According to r2SCAN, ordered Cd₀.₅Hg₀.₅S₀.₅Te₀.₅ (space group Cm) (+3.6% shear deformation between [010] and [001]) has an elastic strain energy of 1.877 meV per atom and a shear stress of 0.559 GPa.
At the r2SCAN+D3(BJ)-ATM level, Ag1 Cu3 Nb6 (space group Amm2) shows a DOS within ~0.4 eV of E_F of 0.571 states/eV per atom and a ΔH_mix relative to Nb₃Cu₂ (I4/mmm) and Nb₃Ag₂ (I4/mmm) of 18.83 meV per atom.
At the LDA level, O1 Zn1 shows a computed E_g of 0.81 eV. In the lab, O1 Zn1 (P63mc) shows a band gap of 3.2 eV (300 K).
According to PBEsol, Cs2CaCd2Se4 (space group C2/m) has a volume of 31.0 A^3/atom.
According to SevenNet-l3i5 (machine-learned potential), Cd2Sn2S3Se (space group Cm) has a ΔH_f of -0.47 eV per atom.
According to TM, Al1 Ga1 N1 P1 (space group R3m) (biaxially strained by -1% in the (0001) plane) has an elastic strain energy of 2.187 meV per atom and an average in-plane normal stress (+ tensile, − compressive) of -2.257 GPa.
At the PBEsol level, PbMgBiH (space group P4/nmm) (on the lattice of BaMgBiH) shows a DOS within ~0.2 eV of E_F of 0.113 states/eV per atom.
At the PBEsol level, In2AlP2N (space group Cm) shows a Debye temperature Θ_D from the average sound velocity of 367.2 K.
At the MVS level, C1 Mg1 Mo1 Ni2 (space group P4/mmm) (lattice parameters set to MgFeNi₂C values) shows a DOS within ~0.2 eV of E_F of 0.572 states/eV per atom, a spin polarisation in the vicinity of the Fermi level of -64.80 % and a highest spin moment of any atom of 0.708 Bohr magnetons.
According to PBEsol+DMFT, Al2 Ni1 Ti1 (space group P4/mmm) has a maximum long-time d-shell magnetic moment in the paramagnetic phase of 0.247 Bohr magnetons, a highest instantaneous on-site magnetic moment of the d electrons of 1.656 Bohr magnetons and a m*/m_band of 1.250.
According to r2SCAN, PdAlTe4 (space group C2/m) (-2.4% biaxial strain in the (001) plane, other dimensions held) has a DOS within ~0.2 eV of E_F of 0.398 states/eV per atom.
At the r2SCAN level, Ga1 Zn2 Zr1 (space group Fm3̄m) shows a ΔH_f of -0.04 eV per atom.